crystal; symmetry; system; method; average κL at 300 K (MLIP, BTE) [W/m-K]; lattice thermal conductivity along the most conductive direction at 300 K from the Boltzmann transport equation with a machine-learned potential [W/m-K]; smallest eigenvalue of κ_lat (ML potential, phonon BTE, T = 300 K) [W/m-K]; max-to-min anisotropy ratio of the phonon thermal conductivity at 300 K from BTE calculations with a machine-learned force field; isotopically pure mean κL at 300 K (MLIP, BTE) [W/m-K]; mode-averaged relative phonon linewidth ⟨Γ/ω⟩ (MLFF + BTE, 300 K) [%]
hexagonal SrLaY3Ge3O13; P63; temperature: 300; Boltzmann equation in PET-MAD, on a structure that the potential relaxed and DFT didn't; 1.62; 2.15; 1.35; 1.59; 1.62; 3.17